Calculated properties

Formula  Symmetry  Functional  Remark  Result
Mg2NiO3  #71  r2SCAN+rVV10  the crystal is unstable  energy given off on taking up solid Mg 3.76 eV per Mg atom
Cd8NaNi4  #139  r2SCAN  the crystal is unstable  energy given off on taking up solid Mg 0.79 eV per Mg atom
N2Zr5  #15  r2SCAN  the crystal is unstable  energy given off on taking up solid Mg 0.16 eV per Mg atom
GeLa8Pb5  #82  r2SCAN  -  energy given off on taking up solid Mg 0.07 eV per Mg atom; mass that the first step takes up as Mg 14.5 %